Relaxed structures from a DFT study of these cases:
- a Ga dangling bond (backed by three N) with Ge in place of the Ga near the interface of SiO2 on the polar faces of GaN
- a Ga dangling bond (backed by three N) near the interface of SiO2 on the polar faces of GaN

They can include metastable forms and reference structures, such as a clean host or a free molecule. Learned potentials proposed many of the starting structures, and made any amorphous part.

A periodic cell (Ga78GeH5N75O73Si33, charge +2), relaxed in HSE06:
265
Lattice="11.4786 0 0 -0.4415 11.4701 0 0.483 -0.349 25.1699" pbc="T T T"
N 8.465 7.219 0.52
N 2.312 8.861 0.456
N 4.599 11.131 0.625
N 9.389 4.199 0.726
N 3.229 5.747 0.742
N 0.126 6.495 0.743
N 5.417 8.025 0.709
N 6.253 4.895 0.768
N 10.718 9.578 0.841
N 1.899 0.474 0.868
N 10.32 1.203 0.929
N 7.202 1.941 0.92
N 1.018 3.483 0.877
N 7.726 10.365 0.867
N 4.116 2.737 0.992
Ga 4.08 9.365 1.219
Ga 8.019 5.449 1.264
Ga 1.889 7.079 1.27
Ga 10.259 7.75 1.254
Ga 7.205 8.559 1.326
Ga 1.038 10.101 1.316
Ga 6.764 0.126 1.388
Ga 3.727 0.897 1.357
Ga 8.983 2.446 1.441
Ga 11.13 4.754 1.372
Ga 5.004 6.218 1.379
Ga 0.57 1.715 1.506
Ga 5.886 3.201 1.536
Ga 2.771 4.011 1.451
Ga 9.461 10.902 1.496
N 4.098 9.332 3.235
N 11.154 4.737 3.344
N 8.066 5.511 3.27
N 4.992 6.27 3.333
N 1.906 7.061 3.269
N 10.257 7.791 3.257
N 7.197 8.548 3.291
N 1.028 10.082 3.292
N 6.76 0.133 3.361
N 3.686 0.904 3.354
N 0.591 1.691 3.441
N 8.958 2.451 3.405
N 2.774 3.991 3.399
N 9.425 10.857 3.43
N 5.875 3.204 3.461
Ga 3.223 5.789 3.946
Ga 0.125 6.541 3.894
Ga 8.513 7.275 3.934
Ga 5.422 8.066 3.916
Ga 2.356 8.832 3.927
Ga 10.749 9.554 3.943
Ga 1.919 0.385 3.957
Ga 10.291 1.181 4.016
Ga 7.2 1.91 4.007
Ga 4.093 2.689 4
Ga 1.004 3.487 3.998
Ga 9.377 4.254 3.957
Ga 6.325 5.013 3.974
Ga 7.644 10.326 3.965
Ga 4.554 11.09 3.956
N 1.907 0.386 5.929
N 9.376 4.255 5.925
N 6.316 5.014 5.939
N 3.237 5.777 5.92
N 0.133 6.539 5.887
N 8.514 7.287 5.912
N 5.435 8.063 5.906
N 2.36 8.841 5.907
N 10.757 9.569 5.912
N 7.645 10.332 5.935
N 4.556 11.097 5.938
N 10.293 1.171 5.979
N 7.188 1.924 5.958
N 4.09 2.7 5.98
N 1.005 3.473 5.96
Ga 3.661 0.889 6.54
Ga 0.598 1.662 6.534
Ga 8.952 2.46 6.532
Ga 5.881 3.227 6.535
Ga 2.768 4.005 6.518
Ga 11.144 4.758 6.499
Ga 5.004 6.288 6.55
Ga 1.906 7.058 6.489
Ga 10.275 7.806 6.531
Ga 9.422 10.827 6.538
Ga 6.768 0.135 6.559
Ga 8.065 5.523 6.585
Ga 7.199 8.559 6.561
Ga 4.122 9.319 6.566
Ga 1.023 10.088 6.57
N 1.929 7.061 8.441
N 6.777 0.144 8.53
N 3.655 0.9 8.52
N 0.62 1.66 8.527
N 8.941 2.46 8.474
N 5.865 3.236 8.509
N 2.74 4.015 8.539
N 11.142 4.738 8.476
N 5.006 6.281 8.543
N 10.273 7.807 8.5
N 7.208 8.564 8.54
N 9.446 10.82 8.504
N 8.045 5.516 8.567
N 4.136 9.318 8.561
N 1.028 10.103 8.568
Ga 10.277 1.173 9.018
Ga 4.096 2.703 8.984
Ga 0.953 3.458 8.998
Ga 0.159 6.542 9.007
Ga 7.187 1.947 9.118
Ga 9.377 4.225 9.127
Ga 3.234 5.822 9.083
Ga 2.345 8.813 9.142
Ga 4.567 11.129 9.119
Ga 1.923 0.396 9.236
Ga 6.285 4.992 9.228
Ga 8.521 7.297 9.193
Ga 5.478 8.041 9.199
Ga 10.755 9.554 9.203
Ga 7.686 10.346 9.159
N 10.278 1.208 10.901
N 3.974 2.776 10.947
N 0.234 6.531 10.88
N 7.134 1.968 11.073
N 9.401 4.207 11.072
N 3.221 5.713 11.113
N 2.392 8.78 11.102
N 7.754 10.378 11.114
N 4.547 11.159 11.11
N 8.515 7.283 11.175
N 5.482 8.042 11.227
N 1.962 0.411 11.312
Ge 2.707 3.998 11.321
N 6.228 4.955 11.254
N 10.801 9.499 11.252
N 0.979 3.454 11.383
Ga 4.142 9.346 11.484
Ga 6.822 0.166 11.697
Ga 8.943 2.421 11.662
Ga 11.099 4.89 11.654
Ga 10.344 7.619 11.681
Ga 9.544 10.916 11.675
Ga 3.769 1.014 11.792
Ga 0.448 1.505 11.797
Ga 5.78 3.135 11.759
Ga 8.049 5.462 11.759
Ga 1.868 7.029 11.813
Ga 7.278 8.632 11.891
Ga 1.103 10.022 11.931
Ga 4.989 6.279 11.993
O 10.611 6.079 13.072
O 10.989 0.359 13.192
O 4.851 2.079 13.162
H 1.713 6.842 13.317
O 6.641 -0.098 13.437
O 8.951 1.989 13.412
O 8.175 5.311 13.541
O 7.322 8.969 13.674
O 1.444 9.734 13.666
O 4.757 6.323 13.78
Si 9.822 0.937 14.258
Si 9.578 5.593 14.261
Si 7.043 10.397 14.398
O 8.505 11.111 14.689
Si 4.904 2.453 14.79
O 6.027 3.633 14.857
O 10.117 4.25 14.944
O 3.164 8.074 14.866
O 3.518 10.631 14.944
Si 2.365 9.478 14.954
O 3.417 2.982 15.139
Si 3.888 6.655 15.113
O 2.734 5.494 15.229
O 9.587 6.833 15.285
O 10.559 1.687 15.471
O 5.306 1.226 15.726
O 0.933 3.513 15.673
O 6.079 10.312 15.703
Si 10.849 3.215 15.946
Si 2.437 4.046 15.89
O 7.344 5.826 16.01
Si 4.685 11.095 15.981
Si 6.755 4.302 16.161
O 1.519 9.529 16.305
O 4.726 6.732 16.523
Si 8.481 6.934 16.453
O 7.877 3.279 16.688
O 8.153 8.508 16.666
O 10.484 9.824 16.839
O 5.596 4.419 17.284
O 10.305 3.356 17.472
O 2.656 4.122 17.456
Si 0.47 9.555 17.513
Si 9.01 9.627 17.492
O 4.192 10.8 17.48
O 8.115 10.96 17.668
Si 5.238 5.904 17.854
O 9.079 6.439 17.864
Si 8.775 3.186 18.049
O 0.512 8.129 18.294
O 0.875 10.764 18.524
O 6.571 6.412 18.663
O 8.532 1.799 18.809
Si 2.727 4.832 18.898
O 4.041 5.786 18.919
Si 4.862 -0.22 19.026
Si 7.996 0.287 18.982
O 9.37 9.179 19.007
O 6.409 0.212 19.121
O 8.302 4.341 19.086
Si 8.099 5.95 19.064
O 1.431 5.757 19.17
O 3.993 1.12 19.297
Si 0.97 7.255 19.584
O 2.874 3.601 19.904
O 4.008 9.998 19.99
Si 1.179 -0.18 20.06
O 2.253 7.986 20.235
O 1.644 1.352 20.292
Si 3.115 2.061 20.29
O 8.14 11.062 20.327
Si 9.419 10.085 20.358
O 8.571 6.602 20.451
O 10.682 11.076 20.491
O 11.207 7.1 20.634
Si 2.853 9.321 20.924
O 1.661 10.402 21.035
Si 9.749 7.343 21.285
O 9.458 8.927 21.468
O 3.943 2.195 21.669
O 5.347 0.058 22.347
O 3.238 8.896 22.451
Si 4.826 1.496 22.809
O 9.641 6.748 22.814
O 5.718 8.971 23.441
O 4.936 4.501 23.521
O 1.127 7.655 23.547
O 6.037 2.259 23.58
O 11.067 4.605 23.571
O 2.338 5.044 23.593
O 9.786 2.24 23.651
O 8.373 4.431 23.674
O 6.971 6.571 23.673
O 7.794 -0.24 23.841
O 1.128 1.185 23.767
O 4.272 6.927 23.838
Si 2.309 8.697 23.781
Ga 5.609 10.716 23.777
Ga 0.777 5.904 23.939
Si 8.527 7.052 23.942
O 8.316 8.639 23.852
O 1.692 10.206 23.889
O 9.915 10.653 23.861
O 3.707 1.057 23.97
Ga 6.611 4.014 23.969
Ga 10.861 0.896 24.11
Si 9.801 3.779 24.067
Si 3.786 5.394 24.109
Si 5.738 7.568 24.105
Si 2.33 0.286 24.274
Si 8.448 10.17 24.264
H 1.514 3.081 25.025
H 11.143 9.35 24.996
H 7.656 1.56 25.065
H 4.677 2.406 25.147

A periodic cell (Ga78GeH5N75O73Si33, charge +1, net moment 1 μB), relaxed in HSE06:
265
Lattice="11.4786 0 0 -0.4415 11.4701 0 0.483 -0.349 25.1699" pbc="T T T"
N 8.463 7.221 0.515
N 2.309 8.864 0.45
N 4.596 11.132 0.62
N 9.385 4.2 0.717
N 3.226 5.749 0.732
N 0.123 6.497 0.734
N 5.414 8.027 0.704
N 6.25 4.896 0.758
N 10.715 9.581 0.837
N 1.895 0.476 0.859
N 10.316 1.205 0.92
N 7.2 1.941 0.914
N 1.014 3.484 0.865
N 7.723 10.367 0.861
N 4.114 2.737 0.981
Ga 4.077 9.365 1.223
Ga 8.016 5.45 1.266
Ga 1.885 7.08 1.271
Ga 10.258 7.752 1.257
Ga 7.202 8.561 1.328
Ga 1.035 10.104 1.319
Ga 6.761 0.128 1.391
Ga 3.723 0.898 1.36
Ga 8.98 2.449 1.443
Ga 2.767 4.011 1.444
Ga 11.127 4.756 1.369
Ga 5.002 6.218 1.377
Ga 0.567 1.717 1.503
Ga 5.883 3.202 1.532
Ga 9.458 10.905 1.498
N 4.094 9.332 3.231
N 3.681 0.904 3.345
N 11.15 4.738 3.332
N 8.062 5.511 3.264
N 4.989 6.27 3.323
N 1.901 7.062 3.26
N 10.254 7.79 3.253
N 7.193 8.549 3.287
N 1.026 10.084 3.288
N 6.755 0.134 3.357
N 0.587 1.691 3.429
N 8.955 2.452 3.401
N 5.871 3.205 3.45
N 2.77 3.992 3.383
N 9.422 10.859 3.426
Ga 3.219 5.787 3.946
Ga 0.123 6.538 3.902
Ga 8.51 7.275 3.935
Ga 5.417 8.064 3.92
Ga 2.352 8.83 3.93
Ga 10.746 9.554 3.945
Ga 1.914 0.389 3.964
Ga 10.292 1.183 4.022
Ga 7.195 1.913 4.01
Ga 4.087 2.692 4
Ga 1.001 3.487 3.996
Ga 9.377 4.255 3.963
Ga 6.32 5.012 3.978
Ga 7.64 10.328 3.968
Ga 4.548 11.092 3.96
N 1.9 0.39 5.927
N 1 3.472 5.936
N 9.376 4.256 5.922
N 6.309 5.013 5.935
N 3.232 5.775 5.902
N 0.131 6.533 5.885
N 8.51 7.287 5.905
N 5.43 8.06 5.902
N 2.354 8.838 5.901
N 10.753 9.567 5.906
N 7.641 10.332 5.93
N 4.55 11.099 5.933
N 10.292 1.173 5.977
N 7.18 1.926 5.953
N 4.083 2.702 5.961
Ga 3.656 0.9 6.549
Ga 8.946 2.462 6.532
Ga 5.866 3.226 6.546
Ga 2.756 4.004 6.533
Ga 11.151 4.744 6.523
Ga 1.908 7.05 6.498
Ga 10.274 7.802 6.531
Ga 9.419 10.828 6.539
Ga 6.762 0.137 6.56
Ga 0.599 1.679 6.557
Ga 8.06 5.52 6.585
Ga 4.99 6.283 6.561
Ga 7.193 8.557 6.562
Ga 4.117 9.32 6.567
Ga 1.02 10.089 6.57
N 1.933 7.05 8.44
N 6.772 0.144 8.523
N 3.65 0.91 8.516
N 0.618 1.676 8.531
N 8.93 2.46 8.466
N 5.848 3.234 8.508
N 2.726 4.014 8.491
N 11.151 4.722 8.483
N 4.991 6.276 8.541
N 10.269 7.805 8.493
N 7.202 8.562 8.535
N 9.442 10.819 8.497
N 8.04 5.515 8.559
N 4.132 9.321 8.552
N 1.024 10.099 8.557
Ga 10.276 1.179 9.008
Ga 4.057 2.733 9.026
Ga 0.16 6.531 8.998
Ga 7.174 1.951 9.115
Ga 0.986 3.466 9.141
Ga 9.38 4.225 9.12
Ga 3.217 5.775 9.136
Ga 2.34 8.803 9.136
Ga 4.557 11.137 9.113
Ga 1.915 0.399 9.225
Ga 6.275 4.991 9.226
Ga 8.517 7.292 9.19
Ga 5.467 8.034 9.193
Ga 10.753 9.551 9.198
Ga 7.681 10.346 9.156
N 10.257 1.204 10.889
N 3.96 2.792 10.947
N 0.227 6.533 10.869
N 7.128 1.966 11.067
N 9.382 4.209 11.063
N 3.217 5.715 11.106
N 2.385 8.789 11.092
N 7.749 10.378 11.108
N 4.541 11.162 11.1
N 6.224 4.959 11.246
N 8.512 7.28 11.172
N 5.481 8.049 11.219
N 10.797 9.498 11.245
N 1.948 0.41 11.295
N 0.963 3.453 11.26
Ga 4.136 9.35 11.466
Ga 11.103 4.871 11.617
Ga 6.811 0.167 11.688
Ga 3.759 1.037 11.748
Ga 0.444 1.542 11.739
Ga 8.931 2.422 11.653
Ga 5.748 3.131 11.724
Ga 10.345 7.614 11.665
Ga 9.543 10.918 11.664
Ge 2.744 3.999 11.752
Ga 8.036 5.458 11.756
Ga 1.881 7.015 11.787
Ga 7.273 8.63 11.879
Ga 1.101 10.028 11.92
Ga 4.95 6.277 11.963
O 10.621 6.054 13.059
O 10.982 0.358 13.174
O 4.866 2.064 13.168
H 1.69 6.888 13.297
O 6.643 -0.119 13.43
O 8.949 1.995 13.409
O 8.18 5.304 13.541
O 7.352 8.962 13.667
O 1.456 9.745 13.661
O 4.776 6.353 13.77
Si 9.826 0.937 14.241
Si 9.589 5.581 14.245
Si 7.057 10.387 14.386
O 8.507 11.118 14.694
Si 4.92 2.435 14.784
O 6.032 3.628 14.866
O 3.151 8.062 14.887
Si 2.37 9.476 14.946
O 10.123 4.248 14.954
O 3.533 10.618 14.95
Si 3.902 6.651 15.1
O 3.441 2.945 15.188
O 2.764 5.475 15.225
O 9.596 6.824 15.273
O 10.567 1.682 15.46
O 5.341 1.21 15.725
O 0.948 3.504 15.672
O 6.096 10.29 15.696
Si 10.862 3.206 15.937
Si 2.456 4.032 15.886
O 7.351 5.821 16.016
Si 4.708 11.083 15.973
Si 6.762 4.296 16.161
O 1.52 9.539 16.299
Si 8.493 6.927 16.441
O 4.739 6.727 16.519
O 7.887 3.276 16.69
O 8.164 8.502 16.662
O 10.486 9.83 16.842
O 5.611 4.415 17.295
O 10.321 3.341 17.469
O 2.654 4.13 17.456
Si 0.476 9.561 17.506
Si 9.012 9.624 17.488
O 4.218 10.792 17.479
O 8.113 10.955 17.671
Si 5.25 5.903 17.848
O 9.092 6.439 17.857
Si 8.791 3.183 18.044
O 0.518 8.137 18.295
O 0.883 10.769 18.52
O 6.582 6.411 18.664
O 8.544 1.798 18.811
Si 2.736 4.838 18.893
O 4.052 5.789 18.916
Si 4.87 -0.216 19.02
Si 8.001 0.288 18.982
O 9.371 9.178 19.005
O 6.414 0.222 19.133
O 8.322 4.34 19.083
Si 8.112 5.949 19.055
O 1.442 5.766 19.174
O 3.994 1.121 19.284
Si 0.978 7.262 19.583
O 2.881 3.607 19.901
O 4.014 10.005 19.991
Si 1.185 -0.175 20.054
O 2.26 7.995 20.234
O 1.649 1.357 20.284
Si 3.122 2.064 20.279
O 8.146 11.062 20.327
O 8.583 6.602 20.443
Si 9.425 10.084 20.354
O 10.687 11.078 20.483
O 11.215 7.103 20.634
Si 2.86 9.33 20.926
O 1.665 10.41 21.031
Si 9.755 7.343 21.283
O 9.468 8.928 21.464
O 3.953 2.192 21.656
O 5.345 0.053 22.349
O 3.241 8.902 22.451
Si 4.827 1.494 22.803
O 9.641 6.75 22.811
O 5.723 8.972 23.434
O 4.934 4.502 23.513
O 1.13 7.657 23.536
O 9.791 2.244 23.636
O 6.038 2.26 23.569
O 11.064 4.61 23.561
O 2.338 5.051 23.579
O 8.37 4.428 23.66
O 6.972 6.575 23.668
O 7.791 -0.24 23.832
O 1.124 1.184 23.754
O 4.274 6.929 23.828
O 8.32 8.643 23.842
Si 2.308 8.7 23.781
Ga 5.605 10.715 23.785
Ga 0.776 5.906 23.938
Si 8.528 7.057 23.941
O 1.689 10.209 23.878
O 9.911 10.658 23.85
O 3.7 1.062 23.958
Ga 6.609 4.015 23.968
Ga 10.858 0.9 24.11
Si 9.799 3.782 24.06
Si 3.785 5.397 24.103
Si 5.738 7.57 24.103
Si 2.326 0.288 24.268
Si 8.447 10.173 24.261
H 1.508 3.081 25.013
H 11.14 9.352 24.992
H 7.656 1.557 25.059
H 4.674 2.403 25.136

A periodic cell (Ga78GeH5N75O73Si33), relaxed in HSE06:
265
Lattice="11.4786 0 0 -0.4415 11.4701 0 0.483 -0.349 25.1699" pbc="T T T"
N 2.307 8.864 0.447
N 8.461 7.221 0.514
N 4.594 11.131 0.618
N 9.383 4.2 0.71
N 3.225 5.748 0.725
N 0.121 6.496 0.728
N 5.413 8.027 0.7
N 6.249 4.895 0.752
N 10.712 9.58 0.834
N 1.893 0.476 0.854
N 10.313 1.205 0.916
N 7.198 1.94 0.909
N 1.011 3.483 0.859
N 7.72 10.367 0.858
N 4.112 2.735 0.974
Ga 4.075 9.364 1.228
Ga 8.014 5.449 1.27
Ga 1.883 7.078 1.273
Ga 10.257 7.752 1.261
Ga 7.2 8.561 1.333
Ga 1.032 10.104 1.323
Ga 6.759 0.129 1.397
Ga 3.72 0.898 1.365
Ga 8.978 2.448 1.445
Ga 2.765 4.009 1.442
Ga 11.124 4.755 1.37
Ga 5 6.217 1.378
Ga 0.565 1.717 1.504
Ga 5.88 3.201 1.532
Ga 9.456 10.905 1.5
N 10.251 7.788 3.249
N 4.092 9.33 3.227
N 3.678 0.902 3.34
N 11.146 4.737 3.326
N 8.059 5.509 3.26
N 4.987 6.269 3.318
N 1.899 7.06 3.254
N 7.19 8.548 3.284
N 1.023 10.083 3.285
N 6.752 0.133 3.354
N 0.583 1.689 3.424
N 8.952 2.451 3.396
N 5.868 3.204 3.443
N 2.767 3.99 3.374
N 9.418 10.858 3.422
Ga 0.121 6.535 3.907
Ga 8.507 7.273 3.94
Ga 5.414 8.061 3.927
Ga 2.348 8.828 3.935
Ga 10.743 9.553 3.949
Ga 1.911 0.389 3.97
Ga 10.289 1.182 4.028
Ga 7.191 1.913 4.014
Ga 4.084 2.692 4.005
Ga 0.999 3.486 3.999
Ga 9.375 4.254 3.967
Ga 6.316 5.01 3.984
Ga 3.216 5.784 3.95
Ga 7.637 10.327 3.974
Ga 4.544 11.091 3.966
N 1.896 0.389 5.923
N 7.175 1.924 5.949
N 0.997 3.47 5.928
N 9.373 4.254 5.917
N 6.305 5.011 5.931
N 3.229 5.771 5.894
N 0.128 6.53 5.88
N 8.506 7.284 5.902
N 5.426 8.057 5.899
N 2.351 8.834 5.896
N 10.748 9.564 5.902
N 7.637 10.33 5.929
N 4.545 11.097 5.929
N 10.288 1.171 5.974
N 4.078 2.701 5.953
Ga 8.941 2.46 6.538
Ga 11.15 4.738 6.533
Ga 1.907 7.043 6.507
Ga 10.272 7.797 6.536
Ga 9.416 10.826 6.546
Ga 6.757 0.136 6.567
Ga 3.652 0.902 6.558
Ga 0.597 1.682 6.569
Ga 5.857 3.224 6.557
Ga 2.751 4.002 6.55
Ga 8.055 5.516 6.592
Ga 4.982 6.278 6.574
Ga 7.189 8.553 6.569
Ga 4.112 9.318 6.573
Ga 1.016 10.087 6.574
N 1.931 7.043 8.436
N 6.766 0.141 8.522
N 3.644 0.909 8.51
N 0.612 1.675 8.526
N 8.924 2.458 8.464
N 5.842 3.232 8.505
N 2.719 4.013 8.485
N 11.147 4.716 8.477
N 4.985 6.272 8.538
N 10.264 7.801 8.49
N 7.198 8.559 8.534
N 4.128 9.318 8.548
N 9.437 10.815 8.495
N 8.036 5.512 8.555
N 1.018 10.093 8.55
Ga 10.274 1.179 9.011
Ga 0.159 6.522 8.998
Ga 7.165 1.952 9.123
Ga 4.043 2.74 9.067
Ga 9.379 4.224 9.126
Ga 2.335 8.794 9.137
Ga 4.547 11.137 9.118
Ga 1.909 0.397 9.224
Ga 0.992 3.467 9.196
Ga 6.266 4.988 9.235
Ga 3.211 5.759 9.184
Ga 8.513 7.287 9.194
Ga 5.46 8.026 9.2
Ga 10.749 9.546 9.203
Ga 7.675 10.344 9.162
N 10.242 1.193 10.888
N 0.221 6.526 10.864
N 3.959 2.79 10.954
N 7.124 1.962 11.07
N 9.365 4.209 11.064
N 3.215 5.724 11.111
N 2.377 8.795 11.086
N 7.742 10.374 11.11
N 4.533 11.158 11.1
N 0.934 3.444 11.221
N 6.22 4.96 11.246
N 8.509 7.275 11.172
N 5.481 8.052 11.218
N 10.792 9.49 11.242
N 1.932 0.404 11.28
Ga 4.129 9.346 11.46
Ga 11.112 4.847 11.603
Ga 6.799 0.167 11.689
Ga 3.745 1.056 11.723
Ga 0.444 1.579 11.698
Ga 8.924 2.419 11.653
Ga 5.717 3.126 11.709
Ga 10.348 7.601 11.661
Ga 9.542 10.915 11.667
Ga 8.024 5.453 11.761
Ga 1.894 6.995 11.775
Ga 7.269 8.625 11.878
Ga 1.097 10.031 11.914
Ga 4.913 6.266 11.951
Ge 2.743 3.994 12.054
O 10.626 6.043 13.053
O 10.96 0.335 13.173
O 4.889 2.044 13.187
H 1.67 6.938 13.288
O 6.644 -0.148 13.43
O 8.946 1.994 13.415
O 8.182 5.308 13.55
O 7.39 8.955 13.669
O 1.471 9.761 13.659
O 4.793 6.395 13.774
Si 9.825 0.932 14.237
Si 9.599 5.578 14.238
Si 7.068 10.373 14.387
O 8.497 11.127 14.726
Si 4.941 2.423 14.79
O 6.044 3.627 14.878
O 3.146 8.066 14.923
Si 2.375 9.484 14.947
O 10.129 4.251 14.964
O 3.54 10.623 14.966
Si 3.918 6.661 15.105
O 3.478 2.917 15.265
O 2.8 5.474 15.261
O 9.609 6.821 15.275
O 10.578 1.68 15.453
O 5.388 1.2 15.732
O 0.964 3.502 15.672
O 6.103 10.261 15.697
Si 10.879 3.202 15.928
Si 2.477 4.023 15.89
O 7.362 5.821 16.031
Si 4.729 11.078 15.972
Si 6.769 4.295 16.166
O 1.515 9.559 16.299
Si 8.507 6.926 16.439
O 4.766 6.744 16.525
O 7.896 3.277 16.702
O 8.174 8.5 16.667
O 10.485 9.846 16.853
O 5.622 4.419 17.307
O 10.339 3.334 17.466
O 2.634 4.127 17.472
Si 0.478 9.574 17.506
Si 9.009 9.629 17.491
O 4.243 10.792 17.486
O 8.102 10.954 17.683
Si 5.262 5.911 17.848
O 9.105 6.446 17.862
Si 8.811 3.185 18.044
O 0.521 8.151 18.299
O 0.887 10.78 18.524
O 6.593 6.41 18.679
O 8.562 1.802 18.82
Si 2.741 4.848 18.894
O 4.058 5.798 18.913
Si 4.878 -0.203 19.02
Si 8.005 0.299 18.992
O 9.371 9.184 19.01
O 8.348 4.343 19.088
Si 8.125 5.95 19.056
O 6.418 0.247 19.155
O 1.451 5.78 19.187
O 3.991 1.13 19.276
Si 0.984 7.277 19.585
O 2.891 3.623 19.915
O 4.021 10.022 19.998
Si 1.189 -0.162 20.056
O 2.264 8.015 20.235
O 1.649 1.372 20.283
Si 3.125 2.076 20.275
O 8.151 11.07 20.336
O 8.594 6.605 20.447
Si 9.429 10.091 20.357
O 10.692 11.085 20.486
O 11.223 7.116 20.64
Si 2.865 9.346 20.93
O 1.673 10.429 21.037
Si 9.762 7.35 21.287
O 9.474 8.935 21.468
O 3.962 2.19 21.65
O 5.347 0.048 22.353
O 3.242 8.912 22.455
Si 4.828 1.49 22.802
O 9.645 6.756 22.814
O 5.726 8.971 23.43
O 4.934 4.503 23.506
O 1.133 7.656 23.529
O 9.795 2.246 23.625
O 6.037 2.259 23.567
O 8.369 4.423 23.648
O 11.062 4.612 23.555
O 2.339 5.053 23.572
O 1.122 1.183 23.747
O 6.974 6.577 23.665
O 7.79 -0.24 23.826
O 4.276 6.928 23.822
O 8.321 8.646 23.839
Si 2.307 8.702 23.783
Ga 5.603 10.712 23.793
O 9.909 10.66 23.845
Ga 0.776 5.906 23.938
Si 8.529 7.06 23.943
O 1.682 10.209 23.875
O 3.695 1.063 23.95
Ga 6.608 4.015 23.969
Ga 10.856 0.9 24.111
Si 9.798 3.782 24.056
Si 3.785 5.397 24.1
Si 5.739 7.57 24.102
Si 2.323 0.287 24.266
Si 8.445 10.175 24.26
H 1.504 3.08 25.007
H 11.139 9.352 24.989
H 7.654 1.555 25.055
H 4.672 2.399 25.129
